Mo3CrN4 (space group P-6m2) was studied in PET-OMat-S (machine-learned potential), where its shear modulus (Hill average) equals 188.7 GPa, its Young's modulus (Hill average) equals 473.3 GPa, its elastic constant C11 equals 528.0 GPa, its elastic constant C12 equals 196.8 GPa, its elastic constant C13 equals 180.8 GPa and its elastic constant C33 equals 745.2 GPa.